DFT results

## Y₄PtAl [F-43m, No. 216]
DFT-r2SCAN results
plasma frequency: 1.65 eV
rms Fermi velocity: 1.70 ×10⁵ m/s
resistivity times mean free path: 33.1 ×10⁻¹⁶ Ω m²